[r2SCAN on r2SCAN+rVV10 geometries] amorphous SiCN:H dielectric whose H atomic fraction is 39% (represented by Si36N22C28H54), reaction Si-H + H2 → Si-H + H2 of one molecule with one Si-H bond, for cleavage of one typical Si–H bond of length 1.5 Å, Si center bound to 1 H, 1 N and 2 C, departing H bound to 1 Si (remark: barely checked against measurements; the glass is a bond-switching model; other bonds change too; probably about 0.2 eV too low, to judge by coupled cluster on molecules): reaction barrier measured from the free molecule and the empty glass = 2.64 eV, reaction barrier measured from the molecule's most stable state beside the bond = 2.65 eV
[r2SCAN] reduced-density amorphous InGaZnO4 (ρ = 4.75 g cm⁻³), 7 O atoms (those within 4 Å of the defect) at interstitial H (charge -1; as H on metal; nearest metals Zn at 1.6 Å, Zn at 1.7 Å, Ga at 3.7 Å, In at 3.8 Å and Zn at 3.9 Å) (remark: not checked against measurements; a learned potential made the glass; usually not the lowest form at this charge; includes a lasting rearrangement of the glass; without the cell's charged background, about 0.2 eV higher per unit of positive charge): mean initial-state ΔEB(O 1s) relative to the same atoms with no defect = -0.05 eV